formula	system	theory	remark	result
4H-SiC	defect pair of a Si vacancy and a Cl-for-C substitution, at the h site of Si and the k site of C, spin moment 1 μB in charge state +2 and 2 μB in charge state +1	DFT-HSE06	the spin is unsure; may be a broken-symmetry spin state	transition level ε(+2/+1) measured from the VBM 0.84 eV; transition level ε(+2/+1) measured down from the CBM 2.30 eV
monoclinic HfO<sub>2</sub>	defect pair of a Sc-for-Hf substitution and a Mg-for-Hf substitution, most stable configuration of each charge state	DFT-HSE06	the pair may not be bound; its two charges lie on unlike sites or axes; not checked against measurements	transition level ε(-1/-3) measured from the VBM 1.65 eV; pressure coefficient of the (-1/-3) transition level relative to the valence band maximum 12 meV/GPa; pressure coefficient of E<sub>C</sub> − ε(-1/-3) -11 meV/GPa